Calculated properties

Crystal  Symmetry  Case  Theory  Work function [eV]
Sm$_{3}$BCN$_{4}$(010) surface  Imm2  -  r2SCAN meta-GGA  2.94
RhNiTa(110) surface  I4mm  non-spin-polarized  r2SCAN meta-GGA  4.70